With RPBE, we obtain for the thorium iridium silicide ThIr2Si2 (space group P4/nmm, No. 129) (remark: −4.36 eV on another face) an O adsorption energy minus OOH adsorption energy (RPBE) of -3.49 eV.